Q: What does PBEsol on HSE06 geometries give for the complex formed by a N-on-O substitution and a Zn interstitial (N_O–Zn_i) in wurtzite OZn (charge +2, spin 1/2, about C1 symmetry, nucleus: Zn with 3 O at 1.85 to 2.20 Å, 1 N at 1.97 Å and 2 Zn at 2.48 to 2.67 Å, 1.97 Å from the atom with the most spin) (remark: the sign means little, as η is near 1)?
A: The ⁶⁷Zn electric quadrupole coupling e²qQ/h is 35.3 MHz.

Task: estimate the HSE06 result for N on O's site next to a vacancy of O in InGaZnO4 in P2/m (Ga and Zn ordered in rows, charge 0, spin 1/2, on the O site with 2 Ga and 2 Zn at a mean 1.99 Å and the O site with 2 Ga and 2 Zn at a mean 2.03 Å, about C1 symmetry, nucleus: Zn with 4 O at 1.96 to 2.17 Å, 3.32 Å from the atom with the most spin) (remark: this charge is never the stable one).
Answer: ⁶⁷Zn electric quadrupole coupling e²qQ/h 33.8 MHz, EFG asymmetry (Vxx − Vyy)/Vzz 0.26, site spin magnetisation (Voronoi-cell integration) 0.146 electrons, spin-up minus spin-down s occupation in the atom's PAW sphere 0.020 electrons, p-orbital spin population in the atom's PAW sphere 0.021 electrons and d-projected spin magnetization within the atom's PAW sphere 0.007 electrons

Task: estimate the PBEsol on HSE06 geometries result for Zn on Si's site in diamond cubic Si in Fd-3m (charge -1, spin 1/2, about Cs symmetry, nucleus: Zn with 4 Si at 2.35 to 2.50 Å, part of the defect, 2.5 Å from the atom with the most spin).
Answer: ⁶⁷Zn electric quadrupole coupling e²qQ/h 27.2 MHz and site spin magnetisation (Voronoi-cell integration) 0.094 electrons